Crystal, Space group, Method, Remark, ΔH_mix relative to BiSbTe3 (R3m) and BiSbS3 (R3m) [meV per atom]
Bi2Sb2Te3S3, Cm, LDA, doubtful: it includes the strain energy of another functional's geometry, 32.25